orthorhombic Cu₂HgGeTe₄ (Pmn2₁) by PET-OMAD-S+D3(BJ) (machine-learned potential) -> formation energy 0.02 eV per atom
monoclinic Cu₅PdIn₂SnSb (Pm) by DFT-PBEsol -> formation energy -0.05 eV per atom
orthorhombic ordered Mg₀.₅Zn₀.₅Se (Pmn2₁) by DFT (r2SCAN) -> formation energy -1.15 eV per atom
orthorhombic MnNiS₄ (Imma) by BEEF-vdW (remark: not the ground state; doubtful: it includes the strain energy of another functional's geometry) -> formation energy -0.41 eV per atom
Sn6Se3S2 (C2/m) by PET-OMAD-S (machine-learned potential) -> formation energy -0.35 eV per atom
monoclinic HfZrTaTeSe₅ (Cm) by r2SCAN+D3(BJ) -> formation energy -1.22 eV per atom
orthorhombic VSi₂ (vanadium disilicide) (Fddd) by DFT (r2SCAN) (remark: doubtful: the cell's symmetry or starting geometry may have kept it from a lower structure) -> formation energy -0.09 eV per atom; vs measured: VSi2 (hexagonal, P6222): formation enthalpy = -125.6 kJ/mol
FePdNi4 (C2/m) by hybrid DFT (HSE06) (remark: doubtful: it includes the strain energy of another functional's geometry) -> formation energy -0.17 eV per atom
monoclinic Mg₃Au₂In₂Ge₂ (Cm) by DFT (LDA) (remark: doubtful: it includes the strain energy of another functional's geometry) -> formation energy -0.23 eV per atom
OsO2BrCl (Fmm2) by rev-vdW-DF2 (remark: doubtful: it relaxed to a cell whose proportions differ from the given one's by over 8%) -> formation energy -0.80 eV per atom
trigonal TlCdAsBr₆ (P312) by DFT (r2SCAN) -> formation energy -0.88 eV per atom
monoclinic NiAg₂Cu₂Al₅ (Cm) by revTPSS (remark: doubtful: it includes the strain energy of another functional's geometry) -> formation energy -0.19 eV per atom
cubic Cs₂KCrBr₆ (Fm3̄m) by r2SCAN+rVV10 (remark: doubtful: it includes the strain energy of another functional's geometry) -> formation energy -1.86 eV per atom
orthorhombic Fr₂MgS₂ (Ibam) by SCAN (remark: doubtful: it includes the strain energy of another functional's geometry) -> formation energy -1.48 eV per atom
rhombohedral ErHCl (R3̄m), atomically thin sheet, 1 monolayer by r2SCAN+D3(BJ) -> formation energy -1.79 eV per atom
rhombohedral Ti₂Co₃Al₂ (R3m) by hybrid DFT (HSE06) (remark: doubtful: it includes the strain energy of another functional's geometry) -> formation energy -0.14 eV per atom
cubic Ca₃Ir₄Sn₄ (I4̄3m) by DFT (r2SCAN) -> formation energy -0.56 eV per atom
tetragonal HfGeO₄ (hafnium germanate) (I4₁/amd) by DFT-PBEsol -> formation energy -2.70 eV per atom
hexagonal TiPtGa (P6₃/mmc) by TM (remark: doubtful: it includes the strain energy of another functional's geometry) -> formation energy -0.85 eV per atom
rhombohedral BaMgZn₂ (R3̄m) by DFT-PBEsol -> formation energy -0.12 eV per atom
orthorhombic Ir₄Ni₂Pd₃ (Immm) by hybrid DFT (HSE06) -> formation energy 0.19 eV per atom
orthorhombic Sc₂O₂ClBr (Pmm2), atomically thin sheet, 1 monolayer by DFT (LDA) (remark: doubtful: it includes the strain energy of another functional's geometry) -> formation energy -3.19 eV per atom
monoclinic HgZnSTe (Cm) by DFT (r2SCAN) -> formation energy -0.40 eV per atom
monoclinic Cu₃AgP₄Se₄ (Pm) by DFT-PBEsol -> formation energy -0.10 eV per atom
monoclinic ZrMoWO₈ (Cc) by DFT (r2SCAN) -> formation energy -2.63 eV per atom
Hf3CoGe2 (Pnma) by hybrid DFT (HSE06) (remark: doubtful: it includes the strain energy of another functional's geometry) -> formation energy -0.59 eV per atom
rhombohedral Hf₂PSe₂ (R3̄m), atomically thin sheet, 1 monolayer by HSE06+D3(BJ) (remark: doubtful: it includes the strain energy of another functional's geometry) -> formation energy -1.40 eV per atom
monoclinic Pd₈AgZn₂ (C2/m) by DFT (LDA) (remark: doubtful: it includes the strain energy of another functional's geometry) -> formation energy -0.22 eV per atom
tetragonal TiVC (I4̄2d) by DFT (r2SCAN) -> formation energy -0.67 eV per atom
Ba3Pd2PtMn3Ga3 (Cm) by DFT (LDA) (remark: doubtful: it includes the strain energy of another functional's geometry) -> formation energy -0.19 eV per atom
trigonal In₂Ga₄P₅As (P3m1) by SevenNet-0 (machine-learned potential) -> formation energy -0.32 eV per atom
Cs4N6BrCl (Cmmm) by DFT (r2SCAN) -> formation energy -0.88 eV per atom